First-principles data

1. removal of one fluorine atom from an isolated ZrF(OH)$_3$ molecule to leave Zr(OH)$_3$: CCSD(T)//ωB97X-D3(BJ) (remark: not checked against measurements) bond dissociation energy D_0 6.71 eV
2. MgO(s) (Fm-3m), etch reaction MgO(s) + 2 HCl(g) + TMEDA(g) → MgCl2(TMEDA)(g) + H2O(g) (TMEDA = tetramethylethylenediamine): ωB97M-V//r²SCAN+rVV10 (remark: only r2SCAN+rVV10 has a lab check's verdict) energy change of the overall reaction per etched atom -0.93 eV
3. amorphous phase of In-Ga-Zn-O with 2:1:3 cation stoichiometry, Zn atom (bonded to 4 O at 1.89 to 2.16 Å), defect-free, quenched sample 1: r²SCAN with semicore states (remark: such values missed their lab check; a learned potential made the glass) ⁶⁷Zn C_Q 34.9 MHz
4. electron ionization of gaseous ScO(OH) with neutral loss of ScO to leave OH⁺ and 2 free electrons: r²SCAN-D4//ωB97X-D3(BJ) (remark: not checked against measurements) thermodynamic threshold (T = 0 K) 17.72 eV
5. an isolated pair of neutral Ti and Tl atoms, lowest electronic state found: scalar-relativistic r²SCAN splitting between the two lowest-energy electron configurations found (R = 2.2 Å) 0.53 eV, splitting between the two lowest-energy electron configurations found (R = 2.4 Å) 0.37 eV
6. gas-phase dissociative electron attachment e⁻ + Nb(NtBu)Cl → NbCl⁻ + NtBu: B2GP-PLYP-D3(BJ)//ωB97X-D3(BJ) (remark: not checked against measurements; a ground state's spin is unsure) thermodynamic threshold (T = 0 K) 4.86 eV
7. LuAu$_3$Al$_7$ (R$\bar{3}$c), r2SCAN structure: r²SCAN resistivity–mean free path product for transport along a, constant-λ approximation 22.4 ×10⁻¹⁶ Ω m², resistivity–mean free path product for transport along c, constant-λ approximation 50.1 ×10⁻¹⁶ Ω m², ρ$_{0λ}$ from the directionally averaged conductivity in the constant-mean-free-path approximation 27.5 ×10⁻¹⁶ Ω m²
8. hexagonal rhenium diboride: PBEsol + Boltzmann transport (remark: the same calculation in r2SCAN missed its lab check) ρ$_{ph}$ along the a axis at 673 K 32.1 μΩ·cm, electrical resistivity due to phonon scattering at 673 K, current along c 8.34 μΩ·cm, directionally averaged electron-phonon resistivity at 673 K 16.5 μΩ·cm
9. hydrogenated amorphous silicon carbide (SiC:H) with 42% H (modelled as Si40C44H60), reaction Si-Si + NH3 → Si-NH2 + H-Si of one molecule with one Si-Si bond, at one 2.39 Å bond picked for a low transition state, with the attacked Si bonded to 2 C and 2 Si, and the leaving Si to 1 H, 2 C and 1 Si at angles of 98°, 116° and 116° to the bond: r²SCAN+rVV10 (remark: this method missed its lab check on reaction energies; the glass is a bond-switching model) overall reaction energy from the free gas molecule and guest-free glass to the product (negative if downhill) -0.09 eV
10. supported In_4 cluster on a single layer of MoS$_2$, unreacted with the surface: HSE06+D3(BJ)//r²SCAN+rVV10 (remark: the same calculation in r2SCAN+rVV10 missed its lab check; a larger cell may hold a lower, longer shape; the program warned about an electronic state) energy of the heaped or upright form less the flat-lying form 0.79 eV
11. α-aluminum(III) oxide (R$\bar{3}$c), Ge$_\text{Al}$-H$_\text{i}$ pair, charge +1, spin 1/2, about C1 symmetry, nucleus: O with 1 H at 0.99 Å and 3 Al at 1.90 to 2.08 Å, 2.45 Å from the atom with the most spin: HSE (remark: this charge is never the stable one) ¹⁷O HFC principal value A$_{ii}$ (lowest in magnitude) -82.0 MHz, oxygen-17 hyperfine interaction tensor eigenvalue with the middle absolute value -82.4 MHz, principal component of A(¹⁷O) with the largest absolute value -91.6 MHz, A$_{iso}$^core(¹⁷O) 0.54 MHz
12. β-Si$_3$N$_4$(0001) with 6.0 × 10¹⁴ cm⁻² OH and 6.0 × 10¹⁴ cm⁻² NH, (1-ethyl-1,4-cyclohexadiene)(ethylbenzene)ruthenium adsorbed, 1.50 nm² cell: transition-state theory on r²SCAN+rVV10 (remark: not checked against measurements; the slab has a lower form) E$_a$(molecular desorption, 250 °C) in the Arrhenius rate law 0.78 eV, log10(A$_{des}$ / s⁻¹) for molecular desorption at 250 °C 18.4, 150 °C rate constant for desorption as the intact molecule, as log10(k/s⁻¹) 9.1, 250 °C rate constant for desorption as the intact molecule, as log10(k/s⁻¹) 10.9, 350 °C rate constant for desorption as the intact molecule, as log10(k/s⁻¹) 12.0, 450 °C rate constant for desorption as the intact molecule, as log10(k/s⁻¹) 12.9
13. clean Pt(111) single-crystal surface, ordered monolayer of the thiol C11H24S (R-SH → RS* + ½ H2, R = undecyl), 4.28 molecules per nm², 2 per cell: optB88-vdW on rev-vdW-DF2 geometries (remark: not checked against measurements; noisy by about 0.05 eV) work function Φ of the uncoated substrate 6.00 eV
14. amorphous phase of In-Ga-Zn-O with 5:1:3 cation stoichiometry, O atom (bonded to 3 In and 1 Zn; 2.53 Å from the defect) at an O vacancy holding two H (charge 0; as two H on metals; the missing O was bonded to 3 In and 1 Zn; nearest metals In at 2.0 Å, In at 2.5 Å, Zn at 2.5 Å, In at 2.7 Å and In at 2.8 Å): r²SCAN (remark: not checked against measurements; a learned potential made the glass; includes a lasting rearrangement of the glass; with the core hole its sign may differ) O 1s binding energy shift in the initial-state approximation, relative to the O mean in the pristine film 0.22 eV, initial-state O 1s core-level binding energy shift relative to the same atom in the defect-free structure 0.28 eV
15. bare TiN(100) slab, reaction [CH3O]* + Ru(EtCp)2 → EtCp* + [CH3O]Ru(EtCp)* (Ru(EtCp)2 = bis(ethylcyclopentadienyl)ruthenium) at a full inhibitor layer of trimethoxy(phenyl)silane (bound by SiPh(OMe)3 → SiC8H11O2* + CH3O*; 1.1 per nm²), less one molecule per cell,, 1.78 nm² cell: r²SCAN+rVV10 (remark: an unconfirmed saddle; its electronic state is in doubt) length of the reacting Ru–O bond in the transition-state structure 2.79 angstrom, length of the reacting C–Ti bond in the transition-state structure 2.84 angstrom, r$_{TS}$(Ru–C), shortest of 5 reacting contacts 2.23 angstrom, longest of the 5 reacting Ru–C distances at the transition state 2.91 angstrom
16. reactant complex (RC) for the ligand-exchange reaction Ti(CH$_3$)Cl$_3$ + AlH$_3$ → TiHCl$_3$ + AlH$_2$(CH$_3$) in the gas phase, singlet: ωB97X-D3(BJ) separation of the aluminum and carbon atoms between which the reaction forms a bond 3.90 angstrom, MBO(Al–C) for the bond formed during the reaction 0.00
17. low quartz (silicon(IV) oxide), Pt$_\text{Si}$, in its lowest form at each charge: DD-r²SCAN (remark: the supercell may bias an open shell's anisotropy; not checked against measurements) dE_f/dε for biaxial strain in the (001) plane, tension positive, q = 0 -71 meV/%, strain derivative of the defect formation energy for uniaxial stress along [100] (tensile strain positive), charge state 0, minimum over defect orientations -44 meV/%, maximum ∂E$_{form}$/∂ε over orientations, uniaxial tension along [100] with lateral relaxation, charge state 0 -5 meV/%
18. reaction Sc(N(CH3)2)2* → Sc(N(CH3)2)* + N(CH3)2* on Al/Sc-terminated Al3Sc(111): RPBE//rev-vdW-DF2 (remark: this method puts whole depositions too far uphill) reaction energy for separately adsorbed reactants and products 0.64 eV
19. W–Tl pair (neutral atoms, isolated), lowest electronic state found, head-on collision, by centre-of-mass energy: scalar-relativistic MP2 (remark: not checked against measurements; lacks spin-orbit coupling, which matters here) distance of closest approach at 100 eV 1.280 angstrom
20. Σ3 (110) twist grain boundary in fluorite CoSi2: LAK + Landauer transport (remark: the same calculation in r2SCAN missed its lab check on pure metals' clean boundaries) AR 1.88 fΩ m², average reflection probability R 59.9 %, areal Landauer conductance 0.3184 ×10¹⁵ S/m²
21. the aqueous conversion of [WO2(O2)(OH)]⁻ (roughly trigonal bipyramidal, singlet, ligand bound by 2 O) to [WO2(O2)(OH)(H2O)]⁻ (octahedral, singlet, ligand bound by 2 O), balanced by liquid water; ligand, in any protonation state: peroxide: PBE0-D3(BJ)/SMD//B3LYP-D4 with no outer waters (remark: not checked against measurements) standard-state Gibbs free energy change (25 °C) 25.6 kJ/mol
22. zinc-blende SiGe (F$\bar{4}$3m), C$_\text{i}$, an ordered alloy, charge +1, spin 1/2, about C2v symmetry, nucleus: Si with 4 Ge at 2.38 to 2.40 Å, 6.94 Å from the atom with the most spin, mean of 4 alike: HSE (remark: sensitive to the k-mesh) site spin magnetisation (Voronoi-cell integration) 0.003 electrons
23. gaseous Rh(OAc)2, name: bis(acetato)rhodium: B2GP-PLYP-D3(BJ)//ωB97X-D3(BJ) (remark: not checked against measurements) first vertical ionization energy 8.76 eV, vertical electron affinity EA_v 1.66 eV, electron affinity (adiabatic) 1.74 eV, VDE of the anion 1.92 eV
24. ScAl$_7$N$_8$ (Cm), W$_\text{i}$, an ordered alloy: HSE (remark: a lower state may be missing; this method missed its lab check on levels) emission FWHM at room temperature for hole capture in charge state +1 0.53 eV
25. F–Ne pair (neutral atoms, isolated), lowest electronic state found, head-on collision, by centre-of-mass energy: scalar-relativistic Hartree-Fock (remark: not checked against measurements) distance of closest approach at 1 eV 1.735 angstrom, distance of closest approach at 3 eV 1.488 angstrom, distance of closest approach at 10 eV 1.215 angstrom, distance of closest approach at 30 eV 0.904 angstrom, distance of closest approach at 100 eV 0.646 angstrom, distance of closest approach at 300 eV 0.4664 angstrom
26. amorphous InGaZnO$_4$ quenched at 3 K/ps, Zn atom (bonded to 4 O; 2.85 Å from the defect) at interstitial H (charge +1; as a hydroxyl; nearest metals Zn at 2.5 Å, Zn at 2.6 Å, In at 2.7 Å, Zn at 2.9 Å and Zn at 3.0 Å): r²SCAN (remark: not checked against measurements; a learned potential made the glass; without the cell's charged background, about 0.2 eV higher per unit of positive charge; with the core hole its sign may differ) Zn 1s binding energy shift in the initial-state approximation, relative to the Zn mean in the pristine film 0.21 eV, initial-state Zn 1s core-level binding energy shift relative to the same atom in the defect-free structure 0.07 eV
27. Pca2_1 ZrO$_2$ (111) slab in vacuum (5 cation layers), polar axis c, 1×2 cell, with 3 × (OH⁻ added on the positive face and H⁺ added on the negative face) per 92 Å² cell: r²SCAN on r²SCAN+rVV10 geometries (remark: not checked against measurements; includes the effect of the field from its faces' net charge) surface excess energy per unit area relative to the parent crystal and gaseous H$_2$O at 0 K, averaged over both sides 0.866 J m-2, energy above the monoclinic bulk (space group P21/c), with H$_2$O referenced to the free molecule at 0 K 297.2 meV per cation, formation energy per pair of surface charges from the clean film and H$_2$O (negative when energetically favoured) -1.839 eV
28. TiI4/Si2H6 thermal ALD process for TiSi2 on Si-terminated TiSi2(111) (C54 phase), doses: 10 Pa for 2 s then 100 Pa for 10 s, with 5 s purges: a mean-field microkinetic model on optB88-vdW//rev-vdW-DF2 (worse than guessing on published processes) (remark: this model missed its lab check; some by-products' volatility is assumed; saturation is unsure, as dense layers rebuild the surface; no growth of TiSi2; that may be false, as this functional puts deposition too far uphill; not yet steady) net growth per cycle (GPC) of Si at 100 °C 0.00 atoms/nm², net growth per cycle (GPC) of Ti at 100 °C 0.00 atoms/nm²
29. uncovered (111) face of rhodium, S atom (in C4H4S; bonded to C, and to 2 Rh of the surface) of reacted thiophene (rearranged), coverage 1.01 per nm²: r²SCAN on r²SCAN+rVV10 geometries (remark: other products may be lower) ground-state q$_{Bader}$(S) -0.05 e, Bader charge on core-ionised S, counting the hole's positive charge -0.19 e, adsorbate's uptake of Bader electrons in response to core ionisation (overstates the charge transfer) 0.97
30. Ti$_2$CN (I4$_1$/amd), an ordered alloy: PBEsol on r²SCAN geometries E$_{form}$ (against diamond) -1.47 eV atom⁻¹
31. gaseous NO2, name: nitrogen dioxide: ωB97X-D3(BJ) vibrational zero-point energy 0.247 eV
32. Pca2_1 HfO$_2$ (001) slab in vacuum (6 cation layers), polar axis c, 1×2 cell, with 3 × (F⁻ added on the positive face and O replaced by F on the negative face) per 52 Å² cell: r²SCAN+rVV10 (remark: not checked against measurements; it may have no barrier to the lower form; only metastable) vacuum-level shift on going from the negatively to the positively polarised face -0.60 eV